Simulation summary

bixbyite In$_{2}$O$_{3}$, Zn-on-In substitution (ZnIn), charge 0, spin 1/2, on the In site with 6 O at a mean 2.19 Å, about C2 symmetry, nucleus: In with 6 O at 2.12 to 2.24 Å, 4.93 Å from the atom with the most spin, mean of 2 alike | PBEsol on HSE06 geometries (remark: a lower, rearranged state exists) | indium-115 quadrupole coupling constant eQV_zz/h: -116 MHz | Voronoi spin population of the atom: 0.000 electrons